According to PET-OMat-S (machine-learned potential), AlB7Sb8 in Imm2 has a ΔEf of 0.51 eV per atom.
At the DFT (r2SCAN) level, intermetallic Sr3Mg2Cd2La in I4mm shows a ΔEf of -0.20 eV per atom.
At the DFT (PBEsol) level, dimanganese arsenide in F-43m (remark: doubtful) shows a ΔEf of -0.11 eV per atom.
At the r2SCAN+SOC level, intermetallic CaYRh4Sn2 in P-6m2 (remark: doubtful: it includes the strain energy of another functional's geometry) shows a ΔEf of -0.66 eV per atom.